1. Hf4Zr2Se7S5, ultrathin sheet: DFT (PBEsol) alloy formation energy referenced to the corresponding Hf2ZrS6 and Hf2ZrSe6 sheets -1.303 meV atom⁻¹
2. Hf2ZrSeS5, ultrathin sheet: DFT (PBEsol) alloy formation energy referenced to the corresponding Hf2ZrS6 and Hf2ZrSe6 sheets -1.091 meV atom⁻¹